{"formula": "silver (100) surface, bare before adsorption, with 18.1 × 10¹⁴ F atoms/cm² adsorbed", "case": "removal of one surface atom as Ag(g), 1.33 nm² surface cell", "xc": "RPBE//r2SCAN+rVV10", "remark": "not checked against measurements; a rebuilt layer, which a real surface needn't reach; an upper bound", "energy cost of removal at the easiest site found, with any ligands abstracted from the surface [eV]": 2.29}
{"formula": "surface formed by adsorbing HBr on bare GaAs(110) at an areal density of 8.9 nm⁻²", "case": "removal of one surface atom as GaBr3(g), 1.35 nm² surface cell", "xc": "RPBE//r2SCAN+rVV10", "remark": "not checked against measurements; a rebuilt layer, which a real surface needn't reach; an upper bound", "energy cost of removal at the easiest site found, with any ligands abstracted from the surface [eV]": -0.14}
{"formula": "initially bare (110)-oriented rutile SnO2 after a surface uptake of 4.7 × 10¹⁴ HF/cm²", "case": "removal of one surface atom as H2O(g), 1.29 nm² surface cell", "xc": "rev-vdW-DF2//r2SCAN+rVV10", "remark": "not checked against measurements; an upper bound; sensitive to the slab's thickness", "energy cost of removal at the easiest site found, with any ligands abstracted from the surface [eV]": 3.04}
{"formula": "gold (100) surface, bare before adsorption, with 3.0 × 10¹⁴ F atoms/cm² adsorbed", "case": "removal of one surface atom as Au(g), 1.34 nm² surface cell", "xc": "rev-vdW-DF2//r2SCAN+rVV10", "remark": "not checked against measurements; an upper bound", "energy cost of removal at the easiest site found, with any ligands abstracted from the surface [eV]": 3.82}
{"formula": "4H-SiC(000-1), with one H on each top C atom, after replacing 12.2 H per nm² by Cl", "case": "removal of one surface atom as SiCl4(g), 0.98 nm² cell", "xc": "RPBE//r2SCAN+rVV10", "remark": "not checked against measurements; a rebuilt layer, which a real surface needn't reach; an upper bound; its electronic state is in doubt; on the hexagonally stacked one of this polytype's two terraces", "energy cost of removal at the easiest site found, with any ligands abstracted from the surface [eV]": 2.52}
{"formula": "Ge(110) with one H on every top Ge atom after H→Cl exchange of 4.4 per nm²", "case": "removal of one surface atom as GeCl2(g), 1.36 nm² surface cell", "xc": "RPBE//r2SCAN+rVV10", "remark": "not checked against measurements; an upper bound", "energy cost of removal at the easiest site found, with any ligands abstracted from the surface [eV]": 1.62}
{"formula": "H/Si0.5Ge0.5(100)-p(2×2) (buckled dimers) at 13.1 H nm⁻², from the clean surface", "case": "removal of one surface atom as SiH4(g), 1.23 nm² surface cell", "xc": "RPBE//r2SCAN+rVV10", "remark": "not checked against measurements; a rebuilt layer, which a real surface needn't reach; an upper bound; one random arrangement of the alloy", "energy cost of removal at the easiest site found, with any ligands abstracted from the surface [eV]": -0.24}
{"formula": "diamond(111), with one H on each top C atom, after replacing 13.7 H per nm² by F", "case": "removal of one surface atom as CF2(g), 0.88 nm² cell", "xc": "RPBE//r2SCAN+rVV10", "remark": "not checked against measurements; an upper bound", "energy cost of removal at the easiest site found, with any ligands abstracted from the surface [eV]": 6.57}
{"formula": "tungsten (100) surface, bare before adsorption, with 10.0 × 10¹⁴ F atoms/cm² adsorbed", "case": "removal of one surface atom as WF6(g), 0.80 nm² surface cell", "xc": "RPBE//r2SCAN+rVV10", "remark": "not checked against measurements; an upper bound; r2SCAN+rVV10's magnetism here may be an artefact", "energy cost of removal at the easiest site found, with any ligands abstracted from the surface [eV]": 6.96}
{"formula": "initially bare anatase TiO2(001) surface at an adsorbed HBr coverage of 10.9 nm⁻²", "case": "removal of one surface atom as TiBr4(g), 1.28 nm² surface cell", "xc": "HSE06//r2SCAN+rVV10", "remark": "not checked against measurements; a lower structure may exist; a rebuilt layer, which a real surface needn't reach; an upper bound; the starting surface has a lower form", "energy cost of removal at the easiest site found, with any ligands abstracted from the surface [eV]": -0.18}
{"formula": "OH-terminated Si(111) (one OH per top Si) with 7.8 OH per nm² replaced by Cl", "case": "removal of one surface atom as SiCl(g), 1.15 nm² surface cell", "xc": "HSE06//r2SCAN+rVV10", "remark": "not checked against measurements; an upper bound", "energy cost of removal at the easiest site found, with any ligands abstracted from the surface [eV]": 6.06}
{"formula": "reconstructed SrO-terminated tetragonal SrTiO3(001) after hydroxylation, with bridging OH on two Sr and lattice OH, in which 3.3 OH per nm² have been replaced by Cl", "case": "removal of one surface atom as SrCl2(g), 1.21 nm² surface cell", "xc": "rev-vdW-DF2//r2SCAN+rVV10", "remark": "not checked against measurements; an upper bound", "energy cost of removal at the easiest site found, with any ligands abstracted from the surface [eV]": 4.05}
{"formula": "molybdenum (100) surface, bare before adsorption, with 7.6 × 10¹⁴ Br atoms/cm² adsorbed", "case": "removal of one surface atom as Mo(g), 0.79 nm² surface cell", "xc": "rev-vdW-DF2//r2SCAN+rVV10", "remark": "not checked against measurements; an upper bound; r2SCAN+rVV10's magnetism here may be an artefact", "energy cost of removal at the easiest site found, with any ligands abstracted from the surface [eV]": 7.24}